- zinc-blende SiGe, defect pair of the germanium vacancy and interstitial fluorine (V_Ge–Fᵢ), an ordered alloy, charge -2, spin 1/2, about Cs symmetry, nucleus: Si with 4 Ge at 2.41 to 2.45 Å, 2.45 Å from the atom with the most spin, mean of 2 alike: PBEsol on HSE06 geometries net spin within the atom's Voronoi cell 0.050 electrons
- m-hafnia, defect pair of aluminum replacing hafnium and the oxygen vacancy (AlHf–VO), charge 0, spin 1/2, on the O site with 3 Hf at a mean 2.08 Å, about C1 symmetry, nucleus: Hf with 7 O at 2.05 to 2.25 Å, 3.38 Å from the atom with the most spin: DD-PBE0 on HSE06 geometries net spin within the atom's Voronoi cell 0.007 electrons